Task: estimate the optB88-vdW result for a nanosheet of ZrHf<sub>4</sub>S<sub>4</sub>Se<sub>6</sub> in Cm (2-layer-thick film).
Answer: E<sub>vac</sub> − E<sub>CBM</sub> 5.34 eV

Q: What does HSE06 give for Cd<sub>5</sub>S<sub>2</sub>SeTe<sub>2</sub>(010) in Cm (thickness t = 8.7 Å)?
A: The E<sub>vac</sub> − E<sub>CBM</sub> is 3.83 eV.

Q: What does r2SCAN give for a (111) film of Rb2ZrBr6 (about 12 Å thick (on the ordered crystal's own axes), with Tl for the outermost Rb)?
A: The E<sub>vac</sub> − E<sub>CBM</sub> is 3.96 eV.

Task: estimate the r²SCAN+D3(BJ)-ATM result for ScRbS<sub>2</sub>(11-20) in R-3m (thickness t = 5.7 Å).
Answer: E<sub>vac</sub> − E<sub>CBM</sub> 2.53 eV

Task: estimate the PBEsol result for the (100) surface of Na3GaI4 in I4/mmm (6.4 Å film).
Answer: E<sub>vac</sub> − E<sub>CBM</sub> 2.26 eV

Q: What does r²SCAN+D3(BJ) give for a sheet of HfTiSnS6 in Cm (2 layers) (remark: doubtful)?
A: The E<sub>vac</sub> − E<sub>CBM</sub> is 5.80 eV.

Q: What does r²SCAN+D3(BJ) give for a neutral Se-on-Sn antisite defect (Se<sub>Sn</sub>) in a sheet of Sn<sub>2</sub>TeSe<sub>6</sub> (27-atom supercell)?
A: The E<sub>vac</sub> − E<sub>CBM</sub> is 4.98 eV.

Task: estimate the PBEsol result for Ba<sub>2</sub>SeTe(010) in Pmmn (thickness t = 6.8 Å).
Answer: E<sub>vac</sub> − E<sub>CBM</sub> 2.46 eV

Q: What does LDA give for a Br atom occupying a F lattice site (Br<sub>F</sub>) (site 1 of 3) in a sheet of In<sub>3</sub>SeF<sub>7</sub> (1 out of 21) (remark: doubtful)?
A: The E<sub>vac</sub> − E<sub>CBM</sub> is 4.74 eV.

Q: What does r²SCAN+rVV10 give for a neutral O vacancy defect (v<sub>O</sub>) (site 3 of 3) in a sheet of MnTeMoO<sub>6</sub> (36-atom supercell) (remark: doubtful)?
A: The E<sub>vac</sub> − E<sub>CBM</sub> is 4.80 eV.

Q: What does N12-SX give for PtSr<sub>2</sub>H<sub>6</sub>(110) in Cmce (thickness t = 10.2 Å)?
A: The E<sub>vac</sub> − E<sub>CBM</sub> is 1.41 eV.

Task: estimate the HSEsol result for the (001) surface of Sc2InN3 in Cmcm (4.5 Å film).
Answer: E<sub>vac</sub> − E<sub>CBM</sub> 2.24 eV

Task: estimate the r2SCAN result for InSr<sub>2</sub>As<sub>2</sub>(100) in Cmc2<sub>1</sub> (thickness t = 8.6 Å).
Answer: E<sub>vac</sub> − E<sub>CBM</sub> 3.19 eV

Task: estimate the HSE06 result for Al<sub>2</sub>InN<sub>3</sub>(010) in Imm2 (thickness t = 14.6 Å).
Answer: E<sub>vac</sub> − E<sub>CBM</sub> 3.81 eV

Task: estimate the LDA result for VCoO<sub>4</sub>(100) in C2/m (thickness t = 11.0 Å).
Answer: E<sub>vac</sub> − E<sub>CBM</sub> 7.63 eV

Q: What does mTASK give for the (101) surface of PdTl2Br2Cl4 in I4/mmm (11.3 Å film)?
A: The E<sub>vac</sub> − E<sub>CBM</sub> is 5.38 eV.

Q: What does HISS+SOC give for Al<sub>2</sub>Ga<sub>3</sub>InN<sub>6</sub>(100) in C2 (thickness t = 9.6 Å)?
A: The E<sub>vac</sub> − E<sub>CBM</sub> is 3.46 eV.

Q: What does LDA give for the (100) surface of CdHg4SSe4 in I-4m2 (4.3 Å film)?
A: The E<sub>vac</sub> − E<sub>CBM</sub> is 4.37 eV.

Q: What does HISS+SOC give for PtRb<sub>2</sub>Te<sub>2</sub>(100) in Immm (thickness t = 4.0 Å)?
A: The E<sub>vac</sub> − E<sub>CBM</sub> is 3.40 eV.

Task: estimate the rev-vdW-DF2 result for a sheet of PtS2 in Pbca (3 layers).
Answer: E<sub>vac</sub> − E<sub>CBM</sub> 4.23 eV

Q: What does r2SCAN give for a 2D slab of PtSe4V (remark: doubtful)?
A: The E<sub>vac</sub> − E<sub>CBM</sub> is 4.80 eV.

Task: estimate the LAK result for MgCs<sub>2</sub>Cl<sub>4</sub>(100) in I4/mmm (thickness t = 12.6 Å).
Answer: E<sub>vac</sub> − E<sub>CBM</sub> 1.35 eV

Task: estimate the LDA result for SnTiS<sub>4</sub>(001) in P2<sub>1</sub>/c (thickness t = 12.2 Å).
Answer: E<sub>vac</sub> − E<sub>CBM</sub> 5.30 eV

Task: estimate the LDA result for Ga<sub>2</sub>In<sub>2</sub>S<sub>5</sub>Se(100) in C2 (thickness t = 18.6 Å) (remark: doubtful: the cells may differ in a second way, such as a distortion that only some of them made, so their differences needn't come from the stated change).
Answer: E<sub>vac</sub> − E<sub>CBM</sub> 5.27 eV